Computed values

| compound | space group | system | functional | remark | E_vac − EF [eV] | experiment |
|---|---|---|---|---|---|---|
| orthorhombic MgRuIn2 | Cmcm, No. 63 | (110) surface, 9.7 Å thick | DFT-PBEsol | - | 3.7 | - |
| CaSn4Se6 | - | thin film exposing the (100) face, ≈9-Å-thick layer, indices in the ordered crystal's lattice basis | HSEsol | - | 5.0 | - |
| tetragonal VW2Cr3 | P4/mmm, No. 123 | (110) surface, 8.4 Å thick | TASK | - | 4.5 | - |
| orthorhombic IrGeP | Pmn2_1, No. 31 | (010) surface, 10.8 Å thick | GAM | doubtful | 4.3 | - |
| tetragonal Mg3AgCu2 | P4/mmm, No. 123 | (110) surface, 8.8 Å thick | TASK | - | 3.5 | - |
| tetragonal Cu3InSe4 | I-42m, No. 121 | (100) surface, 14.0 Å thick | DFT-PBEsol | - | 5.0 | - |
| tetragonal HfNb2Mo | P4/mmm, No. 123 | (110) surface, 9.1 Å thick | DFT-r2SCAN | - | 4.4 | - |
| monoclinic ordered Hf0.5Ti0.5Te2 | P2/m, No. 10 | freestanding sheet, 3-layer-thick film | DFT-r2SCAN | - | 5.0 | - |
| tetragonal Mg3HfNi4 | P4/mmm, No. 123 | (110) surface, 10.9 Å thick | DFT-r2SCAN | - | 4.1 | - |
| orthorhombic USi | Pnma, No. 62 | (010) surface, 3.5 Å thick | BEEF-vdW | - | 4.7 | - |
| tetragonal YHf4Co5 | P4/mmm, No. 123 | (101) surface, 9.2 Å thick | DFT-HSE06 | - | 3.6 | - |
| NiAgSe3 | - | (010) film, about 12 Å thick (on the ordered crystal's own axes), with S for the outermost Se | DFT-HSE06 | doubtful | 5.8 | - |
| NbGe | - | (001) film, about 10 Å thick, with Ta for the outermost Nb | DFT-HSE06 | - | 4.2 | - |
| MgZrIrIn | F-43m | (110) surface, 6.9 Å film | SCAN+rVV10 | - | 4.0 | - |
| orthorhombic Nb2WTiO8 | Cmmm, No. 65 | (100) surface, 10.2 Å thick | DFT-PBEsol | - | 4.0 | - |
| Hf2In5 | - | thin film exposing the (100) face, approximately 10 Å thick | DFT-PBEsol | - | 3.8 | - |
| orthorhombic ZrAuGa | Pnma, No. 62 | (001) surface, 11.8 Å thick | r2SCAN+D3(BJ)-ATM | - | 4.1 | - |
| FeIn2S4 | I-42m | (101) surface, 9.9 Å film | DFT-PBEsol | - | 5.0 | - |
| HfSn2S6 | - | Ga substituting for Sn in a sheet, 1 in 8 | r2SCAN+rVV10 | - | 7.2 | - |
| tetragonal IrCo4Al5 | P4/mmm, No. 123 | (110) surface, 8.1 Å thick | DFT-PBEsol | - | 5.0 | - |
| tetragonal CaCu8As4 | I4/m, No. 87 | (101) surface, 3.6 Å thick | optPBE-vdW | - | 4.7 | - |
| cubic LiBa2RuO6 | Fm-3m, No. 225 | (110) surface, 11.3 Å thick | optB88-vdW | - | 4.8 | - |
| tetragonal Zr4CN3 | P4/mmm, No. 123 | (110) surface, 9.2 Å thick | DFT-HSE06 | - | 2.2 | - |
| hexagonal Hf6ZnSn2 | P-62m, No. 189 | (10-10) surface, 13.2 Å thick | DFT-r2SCAN | - | 4.1 | - |
| hcp Al | - | (10-11) surface, 15.3 Å thick | DFT-HSE06 | - | 4.2 | Al (Fm-3m): work function 4.1 eV (typical value) |
| Li2MgIn | Fm-3m | (110) surface, 14.1 Å film | DFT-PBEsol | - | 3.8 | - |
| monoclinic Nb2Mo2CN3 | P2/m, No. 10 | (110) surface, 7.6 Å thick | DFT-PBEsol | - | 3.7 | - |
| cubic PdZn3 | Pm-3m, No. 221 | (111) surface, 6.6 Å thick | DFT-PBEsol | - | 4.8 | - |
| rhombohedral La2Rh | R-3m, No. 166 | (11-20) surface, 4.2 Å thick | DFT-PBEsol | - | 2.9 | - |
| rhombohedral SrIrCuZn | R3m, No. 160 | (11-20) surface, 10.7 Å thick | optB88-vdW | - | 3.7 | - |
| TaRh2Al | - | (110) film, about 10 Å thick, with In for the outermost Al | N12 | - | 4.2 | - |
| tetragonal ordered Ta0.375Nb0.625 | P4/mmm, No. 123 | (110) surface, 11.6 Å thick | DFT-r2SCAN | - | 4.6 | - |